{"formula": "gas-phase reaction Nb(SiMe3)Cl4 → NbCl4 + SiMe3", "xc": "PBE0-D3(BJ)", "R(Nb-Si_LG) in the reactant, LG = leaving group [Å]": 2.685, "total Mayer-Wiberg bond order to the leaving ligand": 0.78, "relaxed force constant of the bond that breaks [N/m]": 111, "q_Bader(leaving ligand) in the reactant [e]": 0.19, "unrelaxed electronic dissociation energy [kJ mol⁻¹]": 214}